According to DFT-r2SCAN, interstitial O in amorphous In-Zn oxide (In:Zn = 5:1) (charge -2, as an oxide ion, with O bonded to In at 2.01 Å, In at 2.09 Å, In at 2.09 Å) (remark: a learned potential made the glass) has a largest harmonic vibrational wavenumber with only the defect atoms free to move of 660 1/cm and a q_Bader of that O of -1.25 e.
At the DFT-r2SCAN level, interstitial Cl in amorphous Ga-Zn oxide (Ga:Zn = 1:2) (charge -1, as a chloride ion, with Cl bonded to Zn at 2.29 Å, Zn at 2.59 Å, Zn at 2.78 Å, Zn at 2.79 Å) (remark: a learned potential made the glass) shows a largest harmonic vibrational wavenumber with only the defect atoms free to move of 250 1/cm and a q_Bader of that Cl of -0.68 e.
At the DFT-r2SCAN level, interstitial O in amorphous Ga-Zn-O with an Ga/Zn atomic ratio of 2/1 (charge -2, as an oxide ion, with O bonded to Ga at 1.96 Å, Zn at 1.98 Å, Ga at 2.13 Å, Zn at 2.14 Å) (remark: a learned potential made the glass) shows a largest harmonic vibrational wavenumber with only the defect atoms free to move of 487 1/cm and a q_Bader of that O of -1.32 e.
According to DFT-r2SCAN, interstitial Cl in amorphous Ga-Zn oxide (Ga:Zn = 1:5) (charge -1, as a chloride ion, with Cl bonded to Zn at 2.38 Å, Zn at 2.41 Å, Zn at 2.67 Å) (remark: a learned potential made the glass) has a largest harmonic vibrational wavenumber with only the defect atoms free to move of 253 1/cm and a q_Bader of that Cl of -0.66 e.
At the DFT-r2SCAN level, F on O's site in amorphous In-Ga-Zn oxide (In:Ga:Zn = 2:2:1) (charge +1, as a fluoride ion, with F bonded to Zn at 2.05 Å, Zn at 2.12 Å, In at 2.34 Å) (remark: a learned potential made the glass) shows a largest harmonic vibrational wavenumber with only the defect atoms free to move of 321 1/cm and a q_Bader of that F of -0.81 e.
According to DFT-r2SCAN, a single absorbed water molecule (intact H₂O or 2 OH) in bulk amorphous In-Ga oxide, In:Ga = 2:1 (charge 0, as two hydroxyls, with O bonded to Ga at 2.05 Å, In at 2.15 Å, In at 2.35 Å, and O bonded to Ga at 2.10 Å, In at 2.13 Å, In at 2.23 Å) (remark: a learned potential made the glass) has a largest harmonic vibrational wavenumber with only the defect atoms free to move of 3279 1/cm and a Bader charge averaged over those O atoms of -1.30 e.
According to DFT-r2SCAN, interstitial O in amorphous In-Zn-O with an In/Zn atomic ratio of 1/3 (charge -2, as an oxide ion, with O bonded to Zn at 1.92 Å, Zn at 1.97 Å, Zn at 2.01 Å, Zn at 2.40 Å) (remark: a learned potential made the glass) has a largest harmonic vibrational wavenumber with only the defect atoms free to move of 506 1/cm and a q_Bader of that O of -1.28 e.